{"compound": "bare monoclinic HfO2(-111)", "system": "surface Hf atom (bonded to 6 O, and to F of the adsorbate; 1.3 Å below the adsorbate-free surface's top heavy atom) beside reacted HF (split into F (on Hf) and H (on O)), coverage 0.76 per nm²", "method": "PBEsol ΔSCF on r2SCAN+rVV10 geometries", "remark": "its lab check passed, but had no case like this; its calibration, in a metal, may not carry over; other products may be lower; less sure for a transition metal in a compound", "Hf 4f7/2 BE (vs. E_vac of the adsorbate-free surface, one-point calibration to experiment) [eV]": 21.20}
{"compound": "α-cristobalite SiO2(101) surface with 4.9 single silanol groups per nm²", "system": "Hf atom (in Cl2H2HfN; bonded to N and 2 Cl, and to 2 O of the surface) of the adsorbed product of the step O-HfCl3* + NH3 → O-HfCl2(NH2)* + HCl (earlier: HfCl4 binds at O-H and loses Cl as HCl), adsorbed at a surface density of 0.61 × 10¹⁴ per cm²", "method": "PBEsol ΔSCF on r2SCAN+rVV10 geometries", "remark": "its lab check passed, but had no case like this; its calibration, in a metal, may not carry over; the product may have lower forms; less sure for a transition metal in a compound", "Hf 4f7/2 BE (vs. E_vac of the adsorbate-free surface, one-point calibration to experiment) [eV]": 22.60}